Calculated properties

crystal, symmetry, method, result
AlPtCoTi, F-43m, HSE06, calculated energy gap 0.0 eV
C10H8F2O2, P1, r2SCAN+rVV10 shifted to the HSE06 gap, direct-transition absorption onset at α = 1 × 10⁴ cm⁻¹ 4.74 eV; calculated optical absorption onset relative to Eg 0.13 eV; direct-transition absorption onset at α = 10 × 10⁴ cm⁻¹ 4.77 eV; coefficient of direct absorption for 589 nm light 0.00 per μm; ideal solar cell efficiency for a 0.5 μm thick absorber with direct absorption only 0.0 %
AgSr2P, R-3m, r2SCAN+rVV10, energy above the convex hull 147 meV per atom; cohesion energy 3.40 eV atom⁻¹; theoretical density 4.04 g/cm3
In5IrZr, P4/mmm, r2SCAN, average interband ε₂ between 800 and 2500 nm 24
AuAg2PdBa6, P21/c, r2SCAN, free-carrier plasma frequency 1.69 eV; √⟨v_F²⟩ 2.64 ×10⁵ m/s; ρ0λ product 48.8 ×10⁻¹⁶ Ω m²; smallest principal plasma frequency 1.46 eV; largest principal plasma frequency 1.91 eV; ρλ product along the best axis 41.1 ×10⁻¹⁶ Ω m²
Zn3ZrHf2, P4/mmm, r2SCAN, elastic modulus c11 159 GPa; elastic modulus c12 103 GPa; elastic modulus c13 104 GPa; elastic modulus c33 158 GPa; elastic modulus c44 86.1 GPa; elastic modulus c66 85.6 GPa
inverse spinel Fe2NiO4, Imma, r2SCAN+U, elastic modulus c11 319 GPa; elastic modulus c12 128 GPa; elastic modulus c13 151 GPa; elastic modulus c22 303 GPa; elastic modulus c23 164 GPa; elastic modulus c33 273 GPa
Cu2VO7P, Cm, r2SCAN+U, average Bader charge of Cu 1.33 e; average Bader charge of V 2.33 e; average Bader charge of P 3.89 e; average Bader charge of O -1.27 e
C16H16BrNO2, P-1, r2SCAN+rVV10, mh at 3° to [001] 8.8 m₀; mh* at 12° from [1−10] 19 m₀; mh* at 17° from [110] 25 m₀
Ba6AsP3, R3, r2SCAN+rVV10, energy above the convex hull 70 meV per atom; cohesion energy 3.92 eV atom⁻¹; theoretical density 3.98 g/cm3
Rh3BaSi2, Imma, r2SCAN, average Bader charge of Ba 1.22 e; average Bader charge of Rh -0.76 e; average Bader charge of Si 0.53 e
PdRuCa2N, P4/mmm, r2SCAN, EFG tensor eigenvalue Vzz for Ca -4.06 ×10²¹ V/m²; quadrupole asymmetry parameter for calcium 0.89; magnitude of e²qQ/h at the Ca site 4.01 MHz; highest NQR transition frequency for Ca 0.787 MHz; EFG tensor eigenvalue Vzz for Ru -19.0 ×10²¹ V/m²; quadrupole asymmetry parameter for ruthenium 0.00